{"formula": "Mn2SnCl6", "sg": "P-31m", "xc": "r²SCAN+U+rVV10", "B_0 [GPa]": 42}
{"formula": "Ba3GaAlGe2", "sg": "Imm2", "xc": "r2SCAN meta-GGA", "B_0 [GPa]": 36}
{"formula": "Nb2MoTe4Se2", "sg": "R3m", "xc": "r²SCAN+rVV10", "B_0 [GPa]": 36}
{"formula": "Cs2ReF6", "sg": "P-3m1", "xc": "r2SCAN meta-GGA", "B_0 [GPa]": 26}